Rb2Y2UTe6 in C2/m by r2SCAN+rVV10 -> mean electron effective mass 5.10 electron masses